At the a mean-field microkinetic model on r2SCAN+rVV10//rev-vdW-DF2 (worse than guessing on published processes) level, Ru thermal ALD process [RuCl2(CO)3]2/(CH3)2NNH2 on Ru(0001) (doses: 10 Pa for 2 s then 100 Pa for 10 s, with 5 s purges) (remark: this model missed its lab check; the model has no sink for the precursor's carbon, so any that stays limits growth; no growth of Ru, with solid C favoured; that may be false, as this functional puts deposition too far uphill) shows a net Ru atom uptake per ALD cycle at 100 °C of 0.00 atoms/nm².